Simulation summary

DFT-PBEsol predicts that a (010)-oriented surface of strontium dioxide (SrO$_2$) in C2/c, No. 15 (3.8 Å thick layer) has an electron affinity χ of 1.8 eV.